Simulation summary

When Ga₈Co₂Mn (space group No. 123) is calculated with DFT-r2SCAN, the net spin moment is 0.07 μB/atom.
When Sn₂GeSi (space group No. 122) is calculated with HSEsol, the net spin moment is 0.00 μB/atom.
When V₇IrSr₁₆O₃₂ (space group No. 123) is calculated with r2SCAN+U, the net spin moment is 0.04 μB/atom.
We ran DFT-r2SCAN on Ba2IrO3 (space group Immm) and found that its net spin moment is 0.00 μB/atom.
We ran DFT-r2SCAN on MgNaP (space group No. 129) and found that its net spin moment is 0.00 μB/atom.
We ran DFT-r2SCAN on LiCaAu5 (space group I-4m2) and found that its net spin moment is 0.00 μB/atom.
When BaSrMo2O6 (space group Fm-3m) is calculated with DFT-r2SCAN, the net spin moment is 0.00 μB/atom.
We ran DFT-r2SCAN on Pd₅CaGe₂ (space group No. 139) and found that its net spin moment is 0.00 μB/atom.
We ran DFT-r2SCAN on Mn(NO₃)₂ (manganous nitrate) (space group No. 205) and found that its net spin moment is 0.00 μB/atom.
We ran optB86b-vdW on HgAs (space group No. 164) and found that its net spin moment is 0.00 μB/atom.
When Ag6(TeO6)(O2) (space group R-3) is calculated with DFT-r2SCAN, the net spin moment is 0.00 μB/atom.
We ran DFT-r2SCAN on Tc₂ThSi₂ (space group No. 139) and found that its net spin moment is 0.00 μB/atom.